First-principles data

| Crystal | Space group | Case | Method | Remark | Result |
|---|---|---|---|---|---|
| WFeSi | Pnma | (0 1 3) facet | r²SCAN | - | surface energy 2.4 J/m² |
| Al2Te3 | P61 | - | r2SCAN+rVV10 | - | volume 32 Å³ per atom |
| CaFe2AsN | Cmcm | - | r²SCAN | - | density 5.56 g/cm³; energy above competing phases -26 meV/atom; cohesive energy 4.49 eV/atom; states at Fermi level 0.06 per eV per atom |
| MgTi4C3N2 | R-3m | - | r²SCAN | - | bulk modulus 242 GPa |
| LiCu3TiS4 | P-43m | (100) surface | r²SCAN | may be polar | surface energy 1.1 J/m² |
| MgZn2N2 | P-3m1 | - | HSE06 | - | theoretical least direct gap 1.46 eV; density 5.57 g/cm³; energy above competing phases 76 meV/atom |
| Ag3PO4 | P-43n | - | HSE06 | - | theoretical band gap 1.8 eV |
| KSc2AsS2 | P-3m1 | - | r2SCAN+rVV10 | - | shear modulus 43 GPa; Young's modulus 105 GPa |
| NaMg2Al2PTe4 | P21 | - | r²SCAN | - | shear modulus 16 GPa; Young's modulus 42 GPa |
| Ca2O(O2) | P2/c | - | r2SCAN+rVV10 | - | bulk modulus 106 GPa |
| TlAl7Cr7GeSb8O48 | Cmm2 | - | r2SCAN+U | - | bulk modulus 228 GPa |
| W2Ni15GaSb2 | R-3m | - | r²SCAN | - | formation energy -0.1 eV per atom |
| Ni29Al5P5 | Pmmm | - | r²SCAN | - | density 7.62 g/cm³; energy above competing phases 26 meV/atom; cohesive energy 4.81 eV/atom; states at Fermi level 0.40 per eV per atom |
| Pt15TcPS15 | P1 | - | r²SCAN | - | net magnetic moment 0.0 μB per atom |
| Li4Ag5CuCd4In10S24 | P1 | - | r²SCAN | - | electronic permittivity by r2SCAN 5.66 |
| V3Fe3Si2 | R-3m | - | r²SCAN | - | shear modulus 123 GPa; Young's modulus 299 GPa |
| Lu3TaV7SiO24 | P1 | - | HSE06 | - | theoretical band gap 2.5 eV |
| Na12V4O15(O2) | P1 | - | r²SCAN | - | depth of the self-trapped hole's level 2.79 eV; hole self-trapping energy 1.43 eV |
| Ba4Bi5As2 | P2/m | (1 1 2) facet | r2SCAN+rVV10 | - | work function 3.5 eV |
| β-Mn-type Mo3Al2C | - | (2 2 1) facet | r²SCAN | - | surface energy 2.3 J/m² |
| Ti2Al5Ge | Cmmm | - | r²SCAN | - | bulk modulus 117 GPa |
| Pd4AgHg3 | P4/mmm | (1 1 2) facet | r²SCAN | - | work function 4.6 eV |
| HfTaC | Pnma | - | r²SCAN | - | shear modulus 133 GPa; Young's modulus 330 GPa |
| LaAc2V2N6 | I4/mmm | - | r²SCAN | - | shear modulus 77 GPa; Young's modulus 198 GPa |